| Compound | Symmetry | Theory | Remark | Enthalpy of mixing ΔH_mix from the I-4 end members HfZr2TiO8 and HfGe2TiO8 [meV atom⁻¹] |
|---|---|---|---|---|
| tetragonal HfZrGeTiO8 | #82 | r2SCAN | doubtful: the cell and its end members may not have kept one structure | 40.34 |